Computed values

Formula	Symmetry	Case	Theory	Theoretical band gap [eV]
SnTiSr₂O₆	I4/m, No. 87	+3% uniaxial strain along [001]	HSE06	4.26